Calculated properties

Formula	Space group	System	observed	Method	Remark	Result
Ga2AlNP2	Imm2	(100) surface, 3.6 Å film	-	PBEsol	-	ionization energy 5.19 eV
NbSnPtS6	-	ultrathin sheet	-	SCAN	-	calculated energy band gap 0.00 eV
Ni4SiGeO8	F-43m	-	-	LDA	doubtful	calculated energy band gap 0.47 eV
NaCl-type BaSe(001)	-	16.4 Å thin film	BaSe (cubic, Fm-3m): electron affinity 0.95 eV (298 K)	WC	-	E_vac − E_CBM 2.47 eV
Ru	-	(10-10) surface slab, roughly 7 Å in thickness, outermost Ru sites occupied by Ir	-	PBEsol	-	work function 5.63 eV
monoclinic Cu2GeS3	-	-	-	MACE-MPA-0+D3(BJ) (machine-learned potential)	-	volume per atom 17.8 Å3/atom
TiMo2(001)	Fmmm	19.7 Å thin film	-	LDA	-	work function 4.78 eV
Au	-	(111) surface slab, thickness ≈ 12 Å	-	LDA+SOC	-	density of states within about 0.2 eV of the Fermi energy 0.319 states/eV per atom
PbAs2O6	P-31m	-	-	MACE-MPA-0 (machine-learned potential)	-	volume per atom 13.3 Å3/atom
ε-Au3In(100)	-	7.1 Å thin film	-	revPBE+D3	doubtful: it includes the strain energy of another functional's geometry	surface energy γ 1.52 J/m^2
Bi3SbTe6	Cm	-	-	PBEsol+D3	-	calculated energy band gap 0.34 eV
anatase HfO2(001)	I41/amd	5.3 Å thin film	HfO2 (phase not stated): electron affinity 2.5 eV	PW91	-	E_vac − E_CBM 2.15 eV
Sn3SSe2(10-10)	P-3m1	14.4 Å thin film	-	PBE	-	E_vac − E_CBM 4.17 eV
SiGe	R3m	substitutional phosphorus impurity at the silicon site (PSi) (next to 1 Ge and 3 Si), 12.5% phosphorus-substituted, +0.5% equibiaxial strain in (0001) ∥ cubic {111}	Si0.5Ge0.5 (alloy, amorphous): optical gap 1.45 eV (film, hydrogenated a-Si,Ge:H, about 50 at.% Ge, glow discharge, Tauc plot)	mBJ	-	calculated largest energy gap near the Fermi level 0.564 eV; calculated energy separation between the highest filled and lowest empty states 0.000 eV
In4BrCl3	Cm	-	-	revTPSS	doubtful: it includes the strain energy of another functional's geometry	energy relative to the composition-weighted average of InBr and InCl in their Cmcm forms 5.135 meV atom⁻¹
Ti5NiBSi2	Amm2	-	-	MACE-MPA-0 (machine-learned potential)	-	volume per atom 13.8 Å3/atom
L12 TaCo3(111)	Pm-3m	8.3 Å thin film	-	r2SCAN	-	density of states within about 0.2 eV of the Fermi energy 1.261 states/eV per atom
ramsdellite MnO2(100)	-	13.6 Å thin film	-	LDA	not the ground state	surface energy γ 1.36 J/m^2
In3AlGa2S2Se4	Cm	-	-	r2SCAN+D3(BJ)	doubtful: it includes the strain energy of another functional's geometry	energy relative to the composition-weighted average of In3Ga3S2Se4 and In3Al3S2Se4 in their Cm forms 3.649 meV atom⁻¹
SiGeO4	P63mc	-	-	PBEsol	-	D_calc 2.412 g/cm^3; average nearest-neighbour interatomic distance 1.628 angstrom; a 5.434 angstrom; lattice parameter c 8.868 angstrom; average distance from Si to its 4 nearest neighbors 1.611 angstrom; average distance from Ge to its 4 nearest neighbors 1.716 angstrom
Ga3AlAs4	P-4m2	substitutional mercury impurity at the gallium site (HgGa) (site 2 of 2), +1% (001) epitaxial strain, dopant fraction 1/12	Ga0.75Al0.25As (alloy, F-43m): band gap 1.81 eV (film, 300 K, direct, reflectivity)	PBEsol	-	calculated largest energy gap near the Fermi level 0.377 eV; calculated energy separation between the highest filled and lowest empty states 0.000 eV
Co	-	(0001) film, about 10 Å thick, with Cu for the outermost Co	-	PBE	-	work function 4.96 eV
MoSSe	P-3m1	sheet, 4 layers	-	PBE+D3(BJ)	-	E_vac − E_CBM 3.81 eV
GeBi2Se4	R3m	ultrathin sheet, 1-layer-thick film	-	HSE03	doubtful	ionization energy 5.05 eV